Compound; Symmetry; System; Functional; Remark; Result
a-SiOCN containing 11 at.% H (Si40O40N18C10H14 cell); -; one NO molecule, most stable site in a single supercell, center 2.82 Å from the nearest unperturbed host atom, shortest guest–host distance d(O–H) = 2.72 Å; r2SCAN+rVV10; "not checked against measurements; the glass is a bond-switching model; the search can miss sites where the gas takes an electron or reacts"; "energy of solution from the gas phase (negative if energetically favourable) -0.35 eV; ZPE term in the dissolution energy 0.02 eV"
gaseous CuI2; -; -; ωB97M-V//PBE0-D3(BJ); spin-orbit coupling is treated only roughly; spin multiplicity 2S+1 of the electronic ground state 2
ruthenium; P63/mmc, no. 194; Cl interstitial migration, at the top of the highest barrier on the 3D diffusion pathway, 7 Ru neighboring Cl; DFT-r2SCAN; -; "lower vibrational energy ħω of Cl perpendicular to the migration path (host atoms fixed) 66 meV; higher vibrational energy ħω of Cl perpendicular to the migration path (host atoms fixed) 69 meV"
gas-phase dissociative electron attachment e⁻ + WO2Me → WO2⁻ + CH3; -; -; CCSD(T)//ωB97X-D3(BJ); "not checked against measurements; some of this molecule's thresholds have a large triples correction; spin-contaminated"; reaction threshold energy from thermochemistry at 0 K 1.20 eV
bare TiN(100); -; "C atom (in C2H6N; bonded to 3 H and N; one of 2 alike) of the adsorbed product of the step SiMe2(NMe2)2 → SiMe2(NMe2)* + NMe2*, coverage 0.86 per nm²"; r2SCAN+rVV10; the product may have lower forms; "C-H bond length (min) 1.10 Å; longest C–H bond length 1.11 Å; d(C–N) 1.44 Å; height above the topmost non-hydrogen atom of the adsorbate-free surface 2.9 Å"
GaAl7N8; Cm, no. 8; interstitial H, ordered compound, μ_i set to the pure elements; rev-vdW-DF2 with HSE06 band edges; "a lower state may be missing; not checked against measurements"; "formation energy ΔE_f with the Fermi level at the center of the bandgap 1.73 eV; stable charge state q at midgap E_F 1 e"
N on O's site in amorphous Ga-Zn oxide (Ga:Zn = 1:5); -; mean over sites, Fermi level at the conduction band minimum, against ½N2 and ½O2; DD-PBE0; "a learned potential made the glass; not checked against measurements, and a related check on crystals missed"; "formation energy in charge state +1 6.34 eV; formation energy in charge state -1 3.23 eV"
Fe/1H-WSe2 free-standing monolayer with one Se2 double vacancy, both Se atoms of a column removed (one Fe atom); -; transition-state structure for through-plane migration across the sheet; r2SCAN+rVV10; -; deformation energy of the sheet 3.71 eV